First-principles data

1. Al-for-Si substitution at the (101) twin boundary of MnP-structure NiSi, 0.99 solute atoms/nm²: DFT-r2SCAN (remark: not checked against measurements; a lower structure may exist) energy of segregation from the same kind of site in bulk NiSi to the most stable site (negative if bound) -0.14 eV